DFT results

trigonal FeO$_{6}$PaPt (P$\bar{3}$1c) by r²SCAN+U -> mean Fe Bader volume 8.0 Å³, mean Pt Bader volume 12.4 Å³, mean Pa Bader volume 15.3 Å³, mean O Bader volume 12.0 Å³
triclinic CuO$_{10}$Te$_{2}$V$_{2}$ (P$\bar{1}$) by r²SCAN+U -> mean Cu Bader volume 9.1 Å³, mean V Bader volume 6.5 Å³, mean Te Bader volume 15.9 Å³, mean O Bader volume 12.5 Å³
ScNi2Ga3 (P6/mmm) by DFT (r2SCAN) -> mean Sc Bader volume 12.0 Å³, mean Ni Bader volume 14.2 Å³, mean Ga Bader volume 15.6 Å³
Ba2InTeS5 (Cmc21) by r²SCAN+rVV10 -> mean Ba Bader volume 26.4 Å³, mean In Bader volume 18.3 Å³, mean Te Bader volume 23.8 Å³, mean S Bader volume 29.9 Å³